{"compound": "otherwise H-covered Si(001)-2×1", "system": "band of the antisymmetric B-H stretch of BH2 bonded to Ge and Si (one mode per cell) at the reacting site after the step B2H6(g) → BH3* + BH3(g) (at the two atoms of one dimer (bare Si and bare Ge)), 2.4 nm² cell", "method": "rev-vdW-DF2", "remark": "the product may have lower forms", "average length of the bonds undergoing the stretching vibration [Å]": 1.203}